First-principles data

formula	space group	case	functional	remark	result
monoclinic HfO2	P21/c	C on O's site next to Si on Hf's site, on the O site with 4 Hf neighbours at a mean 2.20 Å, net spin 0 μB at charge 0 and 1 μB at charge -1	r²SCAN	it has rearranged away from the named sites; one charge is never the lowest (negative U); a lower electronic state was found; one vibration describes it poorly; the host also self-traps holes; such values missed their lab check	full width at half maximum of the emission band at 0 K for hole capture at charge -1 0.46 eV
4H-SiC	-	F_C–C_Si pair, Si at the h site, C at the k site, total moment 0 μB for q = +3 and 1 μB for q = +2, metastable geometry for q = +3	r²SCAN	such values missed their lab check	0 K emission peak width (FWHM) for capture of a CBM electron by the +3 charge state 0.38 eV